With DFT-r2SCAN, we obtain for Gd2Ni2In (Cmmm) an elastic shear modulus of 37.0 GPa, an E-modulus of 96.3 GPa, a Poisson coefficient of 0.30, a density of 8.77 g/cm^3, a bulk modulus B of 80.5 GPa and a universal anisotropy index (5G_V/G_R + K_V/K_R − 6) of 0.63. With DFT-r2SCAN, we obtain for LiLa4AgO8 (Cmmm) a m_e*[100] of 0.81 m_e and an electron effective mass m_e* along the c direction of 0.82 m_e.